{"formula": "CoSi64", "sg": "#215", "xc": "r2SCAN", "orbital-resolved DOS at E_F for Co 3d (eV⁻¹ per Co atom)": 1.28, "orbital-resolved DOS at E_F for Si 3p (eV⁻¹ per Si atom)": 0.015}
{"formula": "LaGaO3", "sg": "Pm-3m", "xc": "GW (G₀W₀@r2SCAN)", "calculated band gap [eV]": 5.04, "experiment": "LaGaO3 (orthorhombic perovskite, Pnma): band gap 4.4 eV"}
{"formula": "BaPd2GeSe4", "sg": "I-42m", "xc": "r2SCAN+rVV10", "Ge quadrupolar coupling magnitude [MHz]": 0.323, "highest Ge NQR frequency [MHz]": 0.054, "V_zz(Se) [×10²¹ V/m²]": -32.4, "Se quadrupolar asymmetry parameter η_Q": 0.56}
{"formula": "MFM-300(V(IV)) (C16H6O10V2)", "xc": "r2SCAN+rVV10", "average net Bader charge per V atom [e]": 2.23, "average net Bader charge per H atom [e]": 0.09, "average net Bader charge per C atom [e]": 0.42, "average net Bader charge per O atom [e]": -1.17}
{"formula": "Ag2TeSeS2", "sg": "#9", "xc": "r2SCAN+rVV10", "electron effective mass for density of states calculations [m_e]": 0.86, "effective density of states for electrons at T = 300 K [cm^-3]": 2e+19, "gap to the next-higher conduction band [eV]": 0.15, "hole effective mass m_h* [m_e]": 1.3, "density-of-states mass m_d* for holes [m_e]": 2.8, "effective valence band density of states (300 K) [cm^-3]": 1.1e+20}
{"formula": "Ra2CdB6O12", "sg": "#148", "xc": "r2SCAN shifted to the HSE06 gap", "RI (long-wavelength limit)": 1.68, "electronic part of the relative permittivity (ε_el)": 2.84, "refractive index n (λ = 589 nm)": 1.70, "long-wavelength birefringence": 0.078, "Δn at 589 nm": 0.082, "Abbe number (ν_d)": 67}
{"formula": "Ag3Au7Al2", "sg": "P-1", "xc": "r2SCAN", "worst-axis ρ_0λ [×10⁻¹⁶ Ω m²]": 17.1}
{"formula": "CsKIn2I8", "sg": "R-3", "xc": "r2SCAN+SOC", "magnitude of the valence-band spin splitting [meV]": 0.00, "valence-band spin-splitting coefficient α [eV Å]": 0.00, "conduction band spin-splitting energy [meV]": 0.00, "coefficient α of the linear-in-k spin splitting in the conduction band [eV Å]": 0.00}
{"formula": "V4Mn3Ru", "sg": "Pmmm", "xc": "r2SCAN", "elastic stiffness C44 [GPa]": 77.8, "elastic stiffness C55 [GPa]": 91.5, "elastic stiffness C66 [GPa]": 90.7}
{"formula": "YSc2GaO", "sg": "#123", "xc": "r2SCAN", "bandwidth of hyperbolic dispersion [eV]": 0.00, "average interband dielectric loss factor ε″ over the 800–2500 nm band": 15}
{"formula": "CeNb2VO8", "sg": "Cmmm", "xc": "HSE06", "calculated band gap [eV]": 0.35}
{"formula": "Mg3TiZn8", "sg": "#156", "xc": "r2SCAN", "worst-axis ρ_0λ [×10⁻¹⁶ Ω m²]": 40.6}
{"formula": "Ir6Sn5B2", "sg": "#189", "xc": "r2SCAN", "orbital-resolved DOS at E_F for Ir 5d (eV⁻¹ per Ir atom)": 0.21, "orbital-resolved DOS at E_F for Sn 5s (eV⁻¹ per Sn atom)": 0.043, "orbital-resolved DOS at E_F for Sn 5p (eV⁻¹ per Sn atom)": 0.13, "orbital-resolved DOS at E_F for B 2p (eV⁻¹ per B atom)": 0.074}
{"formula": "SrMgGa2Si", "sg": "#44", "xc": "r2SCAN", "atomic volume [Å³/atom]": 21.6}
{"formula": "Ag8TeSe2", "sg": "Cm", "xc": "r2SCAN", "density of states at the Fermi level with spin-orbit coupling [per eV per atom]": 0.08}
{"formula": "NbZnGa2", "sg": "P4/mmm", "xc": "r2SCAN", "reflectivity (450 nm) [%]": 43, "reflectivity (550 nm) [%]": 46, "reflectivity (633 nm) [%]": 49, "reflectivity (650 nm) [%]": 49}
{"formula": "Pd6P", "sg": "#14", "xc": "r2SCAN", "closest Pd–P contact distance [Å]": 2.26}
{"formula": "MoPt12Cu3", "sg": "#123", "xc": "r2SCAN", "on-site magnetic moment m_Mo [μB]": 0.28}
{"formula": "Co4B3", "sg": "C2/c", "xc": "r2SCAN", "atomic volume [Å³/atom]": 8.2}
{"formula": "RbK3Zn2Sn2", "sg": "#6", "xc": "r2SCAN", "closest Zn–Sn contact distance [Å]": 2.59, "closest K–Sn contact distance [Å]": 3.69, "K–K nearest-neighbor distance [Å]": 3.72, "closest Rb–K contact distance [Å]": 3.72}
{"formula": "Zr2PtAu", "sg": "#11", "xc": "r2SCAN", "orbital-resolved DOS at E_F for Zr 4d (eV⁻¹ per Zr atom)": 0.87, "orbital-resolved DOS at E_F for Pt 5d (eV⁻¹ per Pt atom)": 0.13, "orbital-resolved DOS at E_F for Au 5d (eV⁻¹ per Au atom)": 0.096}
{"formula": "La4Ir2Ge", "sg": "I-42d", "xc": "r2SCAN", "⟨V_Bader⟩(La) [Å^3]": 23.2, "⟨V_Bader⟩(Ir) [Å^3]": 32.5, "⟨V_Bader⟩(Ge) [Å^3]": 32.8}
{"formula": "La2Au3GaGe4", "sg": "#115", "xc": "r2SCAN", "reflectivity (450 nm) [%]": 57, "reflectivity (550 nm) [%]": 57, "reflectivity (633 nm) [%]": 58, "reflectivity (650 nm) [%]": 58}
{"formula": "BaYAgS3", "sg": "#63", "xc": "HSE06", "calculated E_g^dir [eV]": 2.82, "calculated fundamental gap including spin–orbit effects [eV]": 2.54}
{"formula": "Nb4InGeC2", "sg": "#187", "xc": "r2SCAN", "occupation n_4d per Nb atom": 4.1, "centre of gravity of the occupied Nb 4d states with respect to the Fermi energy [eV]": -3.24, "occupation n_5s per In atom": 1.1, "centre of gravity of the occupied In 5s states with respect to the Fermi energy [eV]": -5.98, "occupation n_5p per In atom": 2.1, "centre of gravity of the occupied In 5p states with respect to the Fermi energy [eV]": -3.21}
{"formula": "ZrNi8", "sg": "#139", "xc": "r2SCAN", "B_0 [GPa]": 199}
{"formula": "AgAuBr4", "sg": "C2/c", "xc": "r2SCAN+rVV10", "E_f [eV per atom]": -0.29}
{"formula": "IrAuZn2", "sg": "#123", "xc": "r2SCAN", "remark": "metallic, and in good metals electrons carry most of the heat", "B/G": 2.82, "v_l [km/s]": 4.28, "transverse sound velocity [km/s]": 2.10, "average sound velocity [km/s]": 2.36, "θ_D [K]": 289, "κ_min [W/m-K]": 0.80}
{"formula": "Y3Zr2TaN6", "sg": "#12", "xc": "r2SCAN", "Ta quadrupolar coupling magnitude [MHz]": 139, "highest Ta NQR frequency [MHz]": 26.6}
{"formula": "Pd2AuSb", "sg": "#123", "xc": "r2SCAN", "plasma frequency ω_p [eV]": 5.46, "root-mean-square Fermi velocity [×10⁵ m/s]": 7.23, "ρ_0λ product [×10⁻¹⁶ Ω m²]": 12.8, "minimum plasma frequency [eV]": 5.23, "highest plasma frequency ω_p in any direction [eV]": 5.57, "product of resistivity and electron mean free path along the most favourable axis [×10⁻¹⁶ Ω m²]": 12.5}
{"formula": "YCuZn6", "sg": "R-3m", "xc": "r2SCAN", "reflectivity (450 nm) [%]": 59, "reflectivity (550 nm) [%]": 53, "reflectivity (633 nm) [%]": 60, "reflectivity (650 nm) [%]": 64}
{"formula": "Rb2MgSnSe4", "sg": "I-42m", "xc": "r2SCAN+rVV10", "atomic volume [Å³/atom]": 29.5}